| compound | system | functional | largest ∠Cl–Re–O [degrees] | angle subtended at Re by two O atoms [degrees] |
|---|---|---|---|---|
| gaseous ReO2Cl3⁺ | doublet, cation of: trichlorodioxorhenium | ωB97X-D3(BJ) | 125 | 108 |